Computed values

Task: estimate the LAK on r2SCAN geometries result for an O atom (bonded to 2 In and 1 Zn; to 1 In, 1 Ga and 1 Zn without the defect; 1.57 Å from the defect) at an O vacancy (charge +2; the missing O was bonded to 3 In and 1 Ga; nearest metals In at 1.7 Å, Ga at 2.5 Å, In at 2.5 Å, In at 2.6 Å and Zn at 3.0 Å) in low-density amorphous InGaZnO4 (5.53 g/cm³) (remark: such values missed their lab check; a learned potential made the glass; includes a lasting rearrangement of the glass).
Answer: ¹⁷O NMR quadrupolar coupling parameter C_Q 4.78 MHz